First-principles data

amorphous Al2O3/bixbyite In2O3(001) heterostructure containing a near-interface W_In center with extra H, 6.6 Å inside the bixbyite In2O3 layer, measured from interface 1
functional: TASK
remark: one site in one model; shallow levels aren't counted; the passivant doesn't stay bonded at the defect
most stable charge state for EF at the bixbyite In2O3 VBM: 4 e
energetically favored defect charge for a Fermi energy at the bottom of the bixbyite In2O3 conduction band: 1 e